O vacancy in a-InGaZnO₄ (model 4 (168 atoms/cell)) was studied in r2SCAN + transition-state theory (remark: a learned potential made the glass; not checked against measurements), where its log10 diffusion coefficient (cm²/s) of the defect with charge +2 at T = 100 °C equals -20.6, its log10 diffusion coefficient (cm²/s) of the defect with charge +2 at T = 200 °C equals -16.5, its log10 diffusion coefficient (cm²/s) of the defect with charge +2 at T = 300 °C equals -13.8 and its log10 diffusion coefficient (cm²/s) of the defect with charge +2 at T = 400 °C equals -12.0.